Calculated properties

At the HSE06 level, F on C's site next to N on C's site in 4H-SiC (P63mc) (4H polytype, charge +1, spin 1/2, on the hexagonal site of C and the quasi-cubic site of C, about C1 symmetry, nucleus: C with 4 Si at 1.86 to 1.90 Å, 1.86 Å from the atom with the most spin) (remark: this charge is never the stable one) shows an isotropic ¹³C hyperfine coupling constant of 32.7 MHz, a ¹³C anisotropic hyperfine parameter b (A∥ = a + 2b) of 4.30 MHz, a N↑ − N↓ in the atom's Voronoi cell of 0.055 electrons, a PAW-sphere s spin population of the atom of 0.005 electrons and a site-projected net spin of p character (PAW sphere) of 0.018 electrons.